Computed values

When MoSi₂C₃ (space group P3m1, No. 156) is calculated with PET-MAD-S 1.6 (machine-learned potential), the GH is 127.2 GPa, the Young's modulus (Voigt–Reuss–Hill average) is 317.5 GPa, the c11 is 414.1 GPa, the c12 is 117.5 GPa, the c13 is 93.61 GPa and the c33 is 454.4 GPa.

We ran PET-OMat-S (machine-learned potential) on Co₉Mg₅As₇ (space group P6̄, No. 174) and found that its GH is 41.54 GPa, its Young's modulus (Voigt–Reuss–Hill average) is 112.2 GPa, its c11 is 181.9 GPa, its c12 is 107.1 GPa, its c13 is 96.45 GPa and its c33 is 166.4 GPa.